With HSE, we obtain for AgIr (Pm-3m) (remark: without LO-TO splitting) a highest zone-center phonon frequency of 209 cm⁻¹.